Simulation summary

We ran r2SCAN meta-GGA on Ca4Tl3Sn (P4/mmm) and found that its mean Bader charge on calcium atoms is 1.33 e, its mean Bader charge on thallium atoms is -1.29 e and its mean Bader charge on tin atoms is -1.45 e.
We ran r2SCAN meta-GGA on In3Zr2Mg3 (Pmmm) and found that its elastic tensor component C44 is 59.7 GPa, its elastic tensor component C55 is 61.0 GPa and its elastic tensor component C66 is 59.9 GPa.
We ran r2SCAN meta-GGA on IrPtZn4Ge2 (P-6m2) and found that its mean atomic volume is 15.6 Å3/atom.
We ran r2SCAN meta-GGA on Mg2Y3La (P4/mmm) and found that its E_f is -0.05 eV atom⁻¹.